Simulation summary

r2SCAN+rVV10 gives the (110) 180° DW in polar Pca21-phase ZrO$_{2}$ (a twin that exchanges a and b, by the operation (b,a,-c)) a mean bond length of Zr (inside a domain) of 2.160 Å, a mean bond length of Zr (at the wall) of 2.163 Å and a mean bond length of Zr (at the moving wall's transition state) of 2.191 Å.